bare Ru(0001) surface, ordered monolayer of the thiol C10H5F17S (R-SH → RS* + ½ H2, R = 1H,1H,2H,2H-perfluorodecyl), 3.17 × 10¹⁴ molecules/cm², 2 per cell / optB88-vdW on rev-vdW-DF2 geometries (remark: this kind of calculation missed its lab check; such changes were mostly too negative; noisy by about 0.05 eV) / Φ_coated − Φ_uncoated -0.34 eV
Mg and Zr co-doped wurtzite AlN (16.7% and 16.7% of cation sites, respectively), (0001) film, in-plane biaxial strain 0%, a single quasi-random Al32Mg8Zr8N48 configuration / LDA (remark: the same calculation in r2SCAN+rVV10 missed its lab check) / high-frequency relative permittivity ε_∞ perpendicular to c 5.33 / ε_∞,∥ 5.59
amorphous In-Ga-Zn oxide (In:Ga:Zn = 4:2:3), Zn atom (bonded to 4 O; to 5 O without the defect; 2.29 Å from the defect) at an O vacancy (charge +2; the missing O was bonded to 2 In and 2 Zn; nearest metals In at 2.2 Å, Zn at 2.3 Å, Zn at 2.4 Å, In at 2.5 Å and In at 3.4 Å) / r2SCAN (remark: such values missed their lab check; a learned potential made the glass) / ⁶⁷Zn quadrupole coupling C_Q (eQV_zz/h) 27.7 MHz / η (EFG) 0.31
amorphous gallium-zinc oxide (1:1 Ga:Zn), O atom (bonded to 1 Ga and 3 Zn; 3.60 Å from the defect) at interstitial H (charge +1; as a hydroxyl; nearest metals Zn at 2.4 Å, Zn at 2.4 Å, Zn at 2.5 Å, Ga at 2.6 Å and Ga at 2.7 Å) / r2SCAN (remark: not checked against measurements; a learned potential made the glass; includes a lasting rearrangement of the glass; without the cell's charged background, about 0.2 eV higher per unit of positive charge; with the core hole its sign may differ) / initial-state O 1s core-level shift (CLS) from the mean O binding energy in the defect-free film 0.36 eV / defect-induced initial-state shift in the O 1s binding energy of the same atom 0.09 eV
interstitial N at the coincidence interface of IrAl(110) with Ta-terminated WC-type TaN(0001), most stable interstitial site, one solute atom per 1.14 nm², matched at 9:16 surface cells, rotated by 5.9°, TaN strained by -0.4% and -4.2% / r2SCAN (remark: not checked against measurements; an idealized interface, with no sites tried inside the TaN) / energy change on segregation from an interstitial site in bulk IrAl (negative if energetically favourable) -3.92 eV
CH2NH on the Si-terminated C49-TiSi2(021) surface (a < c < b) / rev-vdW-DF2 (remark: the surface itself rearranges) / zero-point energy change on adsorption (ΔZPE) 0.08 eV / q_ads (Bader) -1.17 e / adsorbate-induced work function change, one adsorbate per 1.36 nm² -0.28 eV / highest harmonic vibrational frequency of the adsorbate 3324 1/cm
GaAs (F-43m) with Cd on 3.12% of the Ga sites (6.9×10²⁰ cm⁻³), periodic array of neutral dopants, at the undoped r2SCAN lattice, no spin-orbit coupling / r2SCAN (remark: the same calculation in HSE06 missed its lab check) / calculated bandgap shift upon doping, measured between the host-like band edges -0.052 eV
clean Mo(110) surface, reaction C5H7N2* + H2 → IMe + H* at a full inhibitor layer of 1,3-dimethylimidazol-2-ylidene (bound by IMe → C5H7N2* + ½ H2; 2.6 per nm²), cell footprint 1.54 nm², gas pressure set to 10 Pa / transition-state theory on rev-vdW-DF2//r²SCAN+rVV10 (remark: r2SCAN+rVV10 missed its lab check on layers' densities and losses; a lower path may exist; the loss may only thin the layer; the saddle may be that of another motion) / log10 of the net rate per site in s⁻¹ at 150 °C, ignoring competing reactions -18.0 / log10 of the net rate per site in s⁻¹ at 250 °C, ignoring competing reactions -11.0 / log10 of the net rate per site in s⁻¹ at 350 °C, ignoring competing reactions -7.5 / log10 of the net rate per site in s⁻¹ at 450 °C, ignoring competing reactions -5.2